Computed values

- monolayer BiOI on Y(0001): r2SCAN+rVV10 with HSE06 band edges (remark: the sheet didn't stay whole; this method failed a lab check: a barrier's change between two contacts, against spectra) electron Schottky barrier -0.81 eV
- Co(10-10)/single-layer Bi2Se3 contact: r2SCAN+rVV10 with HSE06 band edges (remark: the sheet didn't stay whole; this method failed a lab check: a barrier's change between two contacts, against spectra) electron Schottky barrier -0.632 eV
- monolayer BiOCl on Ta2Se: r2SCAN+rVV10 with HSE06 band edges (remark: this method failed a lab check: a barrier's change between two contacts, against spectra) electron Schottky barrier -0.378 eV
- Al0.9Si0.1O1.55–single-layer MoS2 interface: r2SCAN with hybrid band edges (remark: a learned potential made the glass; this method failed its lab check) Ec(Al0.9Si0.1O1.55) - Ec(MoS2) 2.023 eV
- trigonal PtSe2(0001)/cubic PbSe(100) stack: r2SCAN+rVV10 with HSE06 band edges (remark: this method failed a lab check: a barrier's change between two metals on one substrate) electron Schottky barrier 0.16 eV, hole Schottky barrier -0.01 eV
- I41/amd YSi2(001) on Pna21 BiInO3(100): r2SCAN+rVV10 with HSE06 band edges (remark: this method failed a lab check: a barrier's change between two metals on one substrate) electron Schottky barrier 1.28 eV
- tetragonal TiAl(101)/rhombohedral BiAlO3(11-20) stack: r2SCAN+rVV10 with HSE06 band edges (remark: this method failed a lab check: a barrier's change between two metals on one substrate) electron Schottky barrier 0.70 eV
- cubic Sr3SnO(111)/trigonal BiPO4(0001) stack: r2SCAN+rVV10 with HSE06 band edges (remark: this method failed a lab check: a barrier's change between two metals on one substrate) electron Schottky barrier 1.35 eV